Computed values

perovskite YScO3 (001)/perovskite KTaO3 (110) interface by r2SCAN+rVV10 with HSE06 band edges -> valence band offset Ev(YScO3) − Ev(KTaO3) 0.466 eV, conduction band offset Ec(YScO3) − Ec(KTaO3) 3.34 eV
tetragonal AlInAs2 (100) [zincblende (110)]/cuprite Cu2O (110) interface by r2SCAN+rVV10 with HSE06 band edges -> valence band offset Ev(AlInAs2) − Ev(Cu2O) 0.423 eV, conduction band offset Ec(AlInAs2) − Ec(Cu2O) -0.131 eV